## Si<sub>2</sub>CN<sub>4</sub> (Aea2), Cu<sub>i</sub> center
hybrid DFT (HSE06) results
remark: further charges may be stable
ε(+2/+1) − E<sub>v</sub>: 0.34 eV
E<sub>c</sub> − ε(+2/+1): 5.45 eV
ε(+1/-1) − E<sub>v</sub>: 3.84 eV
E<sub>c</sub> − ε(+1/-1): 1.95 eV
ε(-1/-3) − E<sub>v</sub>: 5.10 eV
E<sub>c</sub> − ε(-1/-3): 0.69 eV

## FeBa<sub>2</sub>F<sub>6</sub> (Cmce), neutral V<sub>Fe</sub> center, under iron-rich conditions
r2SCAN+U results
remark: Another defect let the crystal relax to a form that is 7 meV per atom lower, so the crystal is unstable at 0 K, and these numbers are for the undistorted form
change in net magnetisation: -2 μ_B

## Ag<sub>4</sub>K<sub>2</sub>S<sub>3</sub> (C2/m), Sr<sub>Ag</sub> center, Wyckoff position 4i (0.48, 0, 0.87)
DD-RSH-CAM results
ε(+1/0) − E<sub>v</sub>: 1.26 eV
E<sub>c</sub> − ε(+1/0): 0.02 eV

## Al<sub>2</sub>C<sub>3</sub>N<sub>6</sub> (R-3c), Be<sub>Al</sub> center
r2SCAN with HSE06 band edges results
remark: further charges may be stable
ε(0/-1) − E<sub>v</sub>: 1.43 eV
E<sub>c</sub> − ε(0/-1): 2.74 eV